Computed values

gas-phase dissociative electron attachment e⁻ + AlMe2(GeH3) → AlMe(GeH3) + CH3⁻ by CCSD(T)//ωB97X-D3(BJ) (remark: not checked against measurements) → thermochemical threshold energy at 0 K 3.41 eV
the gas-phase dissociative electron attachment e⁻ + iPr-amd → CH3CNCH(CH3)2⁻ + NiPr, parent molecule: the neutral radical of the N,N'-diisopropylacetamidinato ligand by B2GP-PLYP-D3(BJ)//ωB97X-D3(BJ) (remark: not checked against measurements) → thermochemical threshold energy at 0 K 2.73 eV
gas-phase dissociative electron attachment e⁻ + In(acac) → In + acac⁻, acac: acetylacetonato by r²SCAN-D4//ωB97X-D3(BJ) (remark: not checked against measurements) → thermochemical threshold energy at 0 K 1.16 eV
gas-phase negative ion formation via e⁻ + NHBr → NBr + H⁻ by r²SCAN-D4//ωB97X-D3(BJ) (remark: not checked against measurements) → thermochemical threshold energy at 0 K 2.62 eV
the gas-phase ion-pair formation e⁻ + Ag(O2CH) → Ag⁺ + O2CH⁻ + e⁻ by B2GP-PLYP-D3(BJ)//ωB97X-D3(BJ) (remark: not checked against measurements) → thermochemical threshold energy at 0 K 7.15 eV
dissociative ionization of gas-phase SbO2Br by electron impact to give SbOBr⁺ + O + 2e⁻ by B2GP-PLYP-D3(BJ)//ωB97X-D3(BJ) (remark: not checked against measurements) → thermochemical threshold energy at 0 K 12.15 eV
gas-phase dissociative ionization e⁻ + InH(NMe3) → In(NMe3) + H⁺ + 2 e⁻ by CCSD(T)//ωB97X-D3(BJ) (remark: not checked against measurements) → thermochemical threshold energy at 0 K 16.23 eV
gas-phase dissociative electron attachment e⁻ + SiMe(NH2)3 → Si(NH2)3⁻ + CH3 by r²SCAN-D4//ωB97X-D3(BJ) (remark: not checked against measurements) → thermochemical threshold energy at 0 K 3.12 eV
gas-phase dissociative electron attachment e⁻ + InMe2(nBu) → InMe(nBu)⁻ + CH3 by r²SCAN-D4//ωB97X-D3(BJ) (remark: not checked against measurements) → thermochemical threshold energy at 0 K 1.22 eV
the gas-phase dissociative ionization e⁻ + AsCl → As + Cl⁺ + 2 e⁻ by CCSD(T)//ωB97X-D3(BJ) (remark: not checked against measurements) → thermochemical threshold energy at 0 K 15.88 eV
the gas-phase dissociative ionization e⁻ + LaCl3(NHMe2) → LaCl2(NHMe2)⁺ + Cl + 2 e⁻ by ωB97M-V//ωB97X-D3(BJ) (remark: not checked against measurements) → thermochemical threshold energy at 0 K 10.67 eV
Cl-loss channel forming WF4⁻ in DEA to gaseous WF4Cl by B2GP-PLYP-D3(BJ)//ωB97X-D3(BJ) (remark: not checked against measurements) → thermochemical threshold energy at 0 K 1.27 eV
electron-attachment-induced NH2 loss from gas-phase ScH2(NH2) giving ScH2⁻ by B2GP-PLYP-D3(BJ)//ωB97X-D3(BJ) (remark: not checked against measurements) → thermochemical threshold energy at 0 K 3.78 eV
the gas-phase dissociative ionization e⁻ + BClBr2 → BBr2 + Cl⁺ + 2 e⁻ by PBE0-D3(BJ)//ωB97X-D3(BJ) (remark: not checked against measurements) → thermochemical threshold energy at 0 K 17.94 eV
gas-phase dissociative ionization e⁻ + MoOCl(NMe2) → MoCl(NMe2)⁺ + O + 2 e⁻ by CCSD(T)//ωB97X-D3(BJ) (remark: not checked against measurements; some of this molecule's thresholds have a large triples correction; a ground state's spin is unsure) → thermochemical threshold energy at 0 K 13.51 eV
dissociative (e,2e) reaction of gas-phase GaCl2(NH2) leading to neutral GaCl(NH2) and the Cl⁺ ion by CCSD(T)//ωB97X-D3(BJ) (remark: not checked against measurements) → thermochemical threshold energy at 0 K 17.28 eV
dissociative ionization of gas-phase GaHF2 by electron impact to give GaF2⁺ + H + 2e⁻ by r²SCAN-D4//ωB97X-D3(BJ) (remark: not checked against measurements) → thermochemical threshold energy at 0 K 12.66 eV
the gas-phase dissociative ionization e⁻ + ScH(OMe)2 → Sc(OMe)2 + H⁺ + 2 e⁻ by CCSD(T)//ωB97X-D3(BJ) (remark: not checked against measurements) → thermochemical threshold energy at 0 K 16.70 eV
gas-phase ion-pair formation e⁻ + MoO(OEt) → MoO⁻ + OEt⁺ (rearranged) + e⁻ by PBE0-D3(BJ)//ωB97X-D3(BJ) (remark: not checked against measurements; a ground state's spin is unsure) → thermochemical threshold energy at 0 K 9.81 eV
gas-phase dissociative ionization e⁻ + Zr(NH2)(NMe2) → Zr(NH2) + NMe2⁺ + 2 e⁻ by PBE0-D3(BJ)//ωB97X-D3(BJ) (remark: not checked against measurements; a ground state's spin is unsure; the ion is taken intact, though it has a lower isomer) → thermochemical threshold energy at 0 K 12.52 eV
dissociative ionization of gas-phase AlHF by electron impact to give AlF⁺ + H + 2e⁻ by ωB97M-V//ωB97X-D3(BJ) (remark: not checked against measurements) → thermochemical threshold energy at 0 K 10.98 eV
the gas-phase dissociative ionization e⁻ + MeSO3H → CH2SO2OH⁺ (as loosely held pieces) + H + 2 e⁻, parent molecule: methanesulfonic acid by r²SCAN-D4//ωB97X-D3(BJ) (remark: not checked against measurements; DFT may falsely share the charge between the ion's pieces) → thermochemical threshold energy at 0 K 11.37 eV
gas-phase ion-pair formation e⁻ + Ge(tBu)Cl3 → Ge(tBu)Cl2⁺ + Cl⁻ + e⁻ by r²SCAN-D4//ωB97X-D3(BJ) (remark: not checked against measurements) → thermochemical threshold energy at 0 K 7.74 eV
the gas-phase dissociative electron attachment e⁻ + BCl2(SMe) → BCl2⁻ + SMe by PBE0-D3(BJ)//ωB97X-D3(BJ) (remark: not checked against measurements) → thermochemical threshold energy at 0 K 3.18 eV
the gas-phase dissociative ionization e⁻ + SiMe3Br → SiMe3 + Br⁺ + 2 e⁻ by r²SCAN-D4//ωB97X-D3(BJ) (remark: not checked against measurements) → thermochemical threshold energy at 0 K 16.06 eV
gas-phase dissociative electron attachment e⁻ + SbH2(tBu) → SbH2⁻ + tBu by PBE0-D3(BJ)//ωB97X-D3(BJ) (remark: not checked against measurements) → thermochemical threshold energy at 0 K 0.64 eV
the gas-phase dissociative ionization e⁻ + ZrF(NMe2) → ZrF⁺ + NMe2 + 2 e⁻ by ωB97M-V//ωB97X-D3(BJ) (remark: not checked against measurements; a ground state's spin is unsure) → thermochemical threshold energy at 0 K 10.43 eV
the gas-phase dissociative electron attachment e⁻ + Ru(CO)(PMe3) → Ru(PMe3)⁻ + CO by r²SCAN-D4//ωB97X-D3(BJ) (remark: not checked against measurements; a ground state's spin is unsure) → thermochemical threshold energy at 0 K 2.02 eV
gas-phase negative ion formation via e⁻ + MnO2Cl → MnO2 + Cl⁻ by PBE0-D3(BJ)//ωB97X-D3(BJ) (remark: not checked against measurements; a ground state's spin is unsure) → thermochemical threshold energy at 0 K -0.36 eV
gas-phase dissociative ionization e⁻ + SbCl2(NMe2) → SbCl2⁺ + NMe2 + 2 e⁻ by CCSD(T)//ωB97X-D3(BJ) (remark: not checked against measurements) → thermochemical threshold energy at 0 K 10.76 eV
gas-phase dissociative ionization e⁻ + SiMe2(iPr) → SiMe(iPr) + CH3⁺ + 2 e⁻ by PBE0-D3(BJ)//ωB97X-D3(BJ) (remark: not checked against measurements) → thermochemical threshold energy at 0 K 12.84 eV
dissociative (e,2e) reaction of gas-phase HfCl2Br leading to neutral HfCl2 and the Br⁺ ion by B2GP-PLYP-D3(BJ)//ωB97X-D3(BJ) (remark: not checked against measurements; spin-contaminated) → thermochemical threshold energy at 0 K 16.24 eV